Calculated properties

Task: estimate the HSE06@PBE result for Mg1 Pb1 S1 Se1 (11-20) (P-6m2, #187) (film thickness 5.9 Å).
Answer: valence band maximum below the vacuum level 5.32 eV

Task: estimate the HISS result for O7 P1 V3 (11-20) (R3m, #160) (film thickness 12.0 Å).
Answer: valence band maximum below the vacuum level 6.71 eV

Q: What does rev-vdW-DF2 give for a two-dimensional structure of 2H-MoSSe (P63mc, #186) (1 monolayer) (remark: doubtful)?
A: The valence band maximum below the vacuum level is 6.22 eV.

Q: What does rev-vdW-DF2 give for C1 S1 Sc2 (11-20) (P63/mmc, #194) (film thickness 6.8 Å)?
A: The valence band maximum below the vacuum level is 4.35 eV.

Task: estimate the HSE06 result for a (001) film of Y2O3 (about 13 Å thick, with Gd for the outermost Y).
Answer: valence band maximum below the vacuum level 4.43 eV

Task: estimate the PBEsol+D3 result for Ba1 Cd1 O1 S1 (11-20) (P63mc, #186) (film thickness 10.4 Å).
Answer: valence band maximum below the vacuum level 4.23 eV

Task: estimate the PBEsol result for the (11-20) surface of ScTlGeBr6 (P312) (14.0 Å film).
Answer: valence band maximum below the vacuum level 6.37 eV

Task: estimate the PBEsol result for a two-dimensional structure of S3 Se3 Ti1 Zr2.
Answer: valence band maximum below the vacuum level 5.58 eV

Q: What does PBEsol give for C1 Ge3 Si4 (11-20) (P3m1, #156) (film thickness 9.2 Å)?
A: The valence band maximum below the vacuum level is 4.82 eV.

Task: estimate the LDA result for Nb1 O6 Sn1 Ta1 (010) (Cm, #8) (film thickness 7.7 Å).
Answer: valence band maximum below the vacuum level 6.68 eV

Task: estimate the PBEsol result for a (11-20) film of K2CuCoH6 (about 11 Å thick (on the ordered crystal's own axes), with Br for the outermost H).
Answer: valence band maximum below the vacuum level 5.41 eV

Q: What does mBEEF give for a two-dimensional structure of S2 Se4 Sn2 Ti1 (C2/m, #12) (1 monolayer)?
A: The valence band maximum below the vacuum level is 6.20 eV.

Task: estimate the r2SCAN+D4 result for the (100) surface of K4OBr2 (I4/mmm) (12.8 Å film).
Answer: valence band maximum below the vacuum level 2.52 eV

Q: What does N12-SX give for Ag1 Cu2 P1 Se4 (100) (I-42m, #121) (film thickness 5.7 Å)?
A: The valence band maximum below the vacuum level is 5.73 eV.

Task: estimate the PBEsol+D3 result for As1 Cs1 Zn1 (11-20) (P-6m2, #187) (film thickness 10.6 Å).
Answer: valence band maximum below the vacuum level 3.25 eV

Task: estimate the PBEsol result for the (010) surface of Ag2SnSSe2 (Cmc21) (10.9 Å film).
Answer: valence band maximum below the vacuum level 5.45 eV

Task: estimate the SOGGA result for As1 Na1 Sr1 (110) (F-43m, #216) (film thickness 10.1 Å).
Answer: valence band maximum below the vacuum level 3.54 eV

Task: estimate the MVS result for Cu2 Rb2 S4 Zr1 (010) (C2/m, #12) (film thickness 3.8 Å).
Answer: valence band maximum below the vacuum level 4.04 eV

Task: estimate the PBEsol result for the (100) surface of BeCd2SeTe2 (I-4m2) (10.6 Å film).
Answer: valence band maximum below the vacuum level 5.14 eV

Task: estimate the PBEsol result for S5 Se1 Sr6 (010) (C2/m, #12) (film thickness 6.4 Å).
Answer: valence band maximum below the vacuum level 3.70 eV

Q: What does HSE12s give for tetragonal LaNbO4 (101) (film thickness 9.7 Å)?
A: The valence band maximum below the vacuum level is 6.53 eV.

Q: What does HSE06 give for ordered InP0.2As0.8 (100) (Imm2, #44) (film thickness 8.5 Å)?
A: The valence band maximum below the vacuum level is 5.39 eV.

Task: estimate the r2SCAN result for the (100) surface of MgCd2Hg2S5 (I-4m2) (4.1 Å film).
Answer: valence band maximum below the vacuum level 6.04 eV

Task: estimate the HSE06 result for a sheet of PbI2 (P3m1) (4 layers).
Answer: valence band maximum below the vacuum level 6.68 eV

Q: What does r2SCAN+D4 give for Bi4 Cd1 Ga4 S1 (010) (R3m, #160) (film thickness 6.6 Å)?
A: The valence band maximum below the vacuum level is 4.51 eV.

Q: What does r2SCAN give for the P_{Si} defect in a sheet of C1 Si1 (P doping level: 2.78%)?
A: The valence band maximum below the vacuum level is 3.23 eV.

Q: What does LDA give for As1 Ba2 Ge1 N1 (010) (P21/m, #11) (film thickness 6.3 Å)?
A: The valence band maximum below the vacuum level is 2.66 eV.

Task: estimate the mBEEF result for Ag2 Ge1 Te3 (010) (Cc, #9) (film thickness 13.3 Å).
Answer: valence band maximum below the vacuum level 5.29 eV

Task: estimate the LDA result for the (010) surface of Ga3Al2P4Sb (Imm2) (4.0 Å film).
Answer: valence band maximum below the vacuum level 4.87 eV

Task: estimate the PBEsol result for Cd1 O3 Sn1 (11-20) (R3c, #161) (film thickness 8.3 Å).
Answer: valence band maximum below the vacuum level 6.57 eV

Q: What does r2SCAN give for Au1 K1 S3 (001) (C2/c, #15) (film thickness 13.8 Å)?
A: The valence band maximum below the vacuum level is 5.10 eV.

Q: What does HISS give for ordered Cd0.8Zn0.2S (11-20) (R3m, #160) (film thickness 4.0 Å)?
A: The valence band maximum below the vacuum level is 6.99 eV.